{"compound": "Li3NiMnO5", "space_group": "C2/m", "system": "species: O2", "method": "r2SCAN+U", "O2 release energy [eV per molecule]": 2.13, "first-step weight loss due to O2 release [%]": 3.7}